First-principles data

| formula | space group | theory | computed Eg^dir [eV] | hole effective mass (harmonic mean over directions) [m_0] |
|---|---|---|---|---|
| tetragonal Tl2ZnSnSe4 | I-42m, No. 121 | HSE06 | 1.145 | 0.548 |